Calculated properties

crystal	space group	case	method	calculated band gap [eV]
CaB2Te4	I4/m	-	HSE	1.17
Mn3Al5	Cmmm	+1.5% biaxial strain in the (001) plane, other dimensions held	r²SCAN	0.00
intermetallic TiNb$_2$Al	P4$_2$/mmc, no. 131	-	HISS	0.00
zirconium tungsten sulfide ZrWS$_4$	P2/m, no. 10	-	r2SCAN+D3(BJ)	0.00
intermetallic W$_5$CoRu$_5$Pt	Imm2, no. 44	-	HSE	0.00
HfZr2SiC4	P3m1	at 5 GPa	DD-RSH-CAM	1.25
barium molybdenum selenide BaMoSe$_3$	P6$_3$/mmc, no. 194	-	HSE	0.00
RbK4AgAs2	R-3m	-	r2SCAN0	2.11
MgHg$_3$Se$_3$Te	P3m1, no. 156	+3% (11$\bar{2}$0) biaxial strain, out-of-plane dimension fixed	HSE12	0.00
SeOF$_2$	Pca2$_1$, no. 29	-	rev-vdW-DF2	3.65
Ba4CdO5	I4/m	-	B3LYP+SOC	3.83
Ga$_6$AlBN$_4$As$_4$	P1, no. 1	(001) plane strained biaxially by +3%	DFT-LDA	0.00